Simulation summary

* Sr2NiPdP2 (P-6m2, No. 187): r²SCAN Re(ε) at 633 nm -1.5, imaginary relative permittivity (2nk) at 633 nm 6.2
* Sc6Pd5Au (Cmmm): r²SCAN Re(ε) at 633 nm -5.0, imaginary relative permittivity (2nk) at 633 nm 5.3
* Rh2PdAl3 (P4/mmm): r²SCAN Re(ε) at 633 nm -4.0, imaginary relative permittivity (2nk) at 633 nm 11
* VRuRhGa (P4mm, No. 99): r²SCAN Re(ε) at 633 nm 13, imaginary relative permittivity (2nk) at 633 nm 28
* Mg3Ti2TaN6 (C2/m, No. 12): r²SCAN Re(ε) at 633 nm 7.5, imaginary relative permittivity (2nk) at 633 nm 0.43
* Sc3P2Se (I4/mmm, No. 139): r²SCAN Re(ε) at 633 nm 7.6, imaginary relative permittivity (2nk) at 633 nm 7.8
* MgAg4Bi (F-43m): r²SCAN Re(ε) at 633 nm -8.8, imaginary relative permittivity (2nk) at 633 nm 27
* Y4SnGe2 (I-42d, No. 122): r²SCAN Re(ε) at 633 nm 3.9, imaginary relative permittivity (2nk) at 633 nm 17
* Sr2Ni2In (Cmmm, No. 65): r²SCAN Re(ε) at 633 nm -4.0, imaginary relative permittivity (2nk) at 633 nm 15
* GaSn2 (R-3m, No. 166): r²SCAN Re(ε) at 633 nm -47, imaginary relative permittivity (2nk) at 633 nm 47
* CePa8 (I4/mmm, No. 139): r²SCAN Re(ε) at 633 nm -16, imaginary relative permittivity (2nk) at 633 nm 40
* Ba2Au2SnAs (P-6m2, No. 187): r²SCAN Re(ε) at 633 nm 1.2, imaginary relative permittivity (2nk) at 633 nm 12
* CeNi2Ge2 (I4/mmm): r²SCAN Re(ε) at 633 nm -2.9, imaginary relative permittivity (2nk) at 633 nm 12
* IrPdPt6 (P4/mmm, No. 123): r²SCAN Re(ε) at 633 nm -25, imaginary relative permittivity (2nk) at 633 nm 25
* Ti2IrPd5 (Pbam, No. 55): r²SCAN Re(ε) at 633 nm 6.0, imaginary relative permittivity (2nk) at 633 nm 47
* MoGa4 (Im-3m, No. 229): r²SCAN Re(ε) at 633 nm 17, imaginary relative permittivity (2nk) at 633 nm 12